With HISS, we obtain for a P-for-N substitution (PN) in Ti<sub>4</sub>AlCN<sub>2</sub> (P6<sub>3</sub>/mmc, no. 194) (8.33% P) a DOS within ~0.4 eV of E<sub>F</sub> of 0.274 states/eV per atom.
With r²SCAN+rVV10, we obtain for a sheet of ordered Hf<sub>0.5</sub>Zr<sub>0.5</sub>S<sub>0.5</sub>Se<sub>1.5</sub> (Cm, no. 8) (1 layer) an E<sub>vac</sub> − E<sub>VBM</sub> of 6.06 eV.
With DFT (PBEsol), we obtain for Sr<sub>4</sub>In<sub>2</sub>Ga (R-3m, no. 166) a second-order elastic constant C<sub>33</sub> of 45.82 GPa, a second-order elastic constant C<sub>44</sub> of 13.73 GPa, a Poisson's ratio (Voigt–Reuss–Hill average) of 0.262, a longitudinal wave speed c<sub>L</sub> in a polycrystal of 3.177 km s⁻¹, a polycrystalline transverse sound velocity of 1.805 km s⁻¹ and an elastic-constant Debye temperature T<sub>D</sub> of 182.0 K.
Calculations on a Ni-for-Pt substitution (NiPt) in ZrPtSi (P6<sub>3</sub>mc, no. 186) (1 in 12) with DFT (PBEsol) yield a ΔE<sub>sub</sub> of 0.66 eV.